Simulation summary

SrNiO3 (Pm-3m) was studied in r²SCAN+U, where its PDOS(EF) of strontium 4d orbitals per eV per atom of Sr equals 0.033, its PDOS(EF) of nickel 3d orbitals per eV per atom of Ni equals 0.14 and its PDOS(EF) of oxygen 2p orbitals per eV per atom of O equals 0.73.
Sr3ScSn6 (R-3c) was studied in DFT-r2SCAN, where its PDOS(EF) of strontium 4d orbitals per eV per atom of Sr equals 0.36, its PDOS(EF) of scandium 3d orbitals per eV per atom of Sc equals 0.99, its PDOS(EF) of tin 5s orbitals per eV per atom of Sn equals 0.021 and its PDOS(EF) of tin 5p orbitals per eV per atom of Sn equals 0.52.
Pt4Zn4Ga3 (Immm) was studied in DFT-r2SCAN, where its PDOS(EF) of platinum 5d orbitals per eV per atom of Pt equals 0.32, its PDOS(EF) of zinc 3d orbitals per eV per atom of Zn equals 0.008, its PDOS(EF) of gallium 4s orbitals per eV per atom of Ga equals 0.053 and its PDOS(EF) of gallium 4p orbitals per eV per atom of Ga equals 0.39.
CaPt2In3 (Pn-3m) was studied in DFT-r2SCAN, where its PDOS(EF) of calcium 3d orbitals per eV per atom of Ca equals 0.32, its PDOS(EF) of platinum 5d orbitals per eV per atom of Pt equals 0.21, its PDOS(EF) of indium 5s orbitals per eV per atom of In equals 0.10 and its PDOS(EF) of indium 5p orbitals per eV per atom of In equals 0.67.